DFT results

A Zn atom (bonded to 4 O; 3.41 Å from the defect) at an O vacancy (charge +2; the missing O was bonded to 3 In and 1 Zn; nearest metals Zn at 2.1 Å, In at 2.2 Å, In at 2.5 Å, In at 2.7 Å and Zn at 3.4 Å) in amorphous In-Zn oxide (In:Zn = 1:1) was studied in r²SCAN (remark: not checked against measurements; a learned potential made the glass; without the cell's charged background, about 0.2 eV higher per unit of positive charge; with the core hole its sign may differ), where its Zn 1s BE shift (initial state only) vs. mean Zn BE of the defect-free film equals 0.37 eV and its initial-state Zn 1s core-level binding energy shift relative to the same atom in the defect-free structure equals 0.12 eV.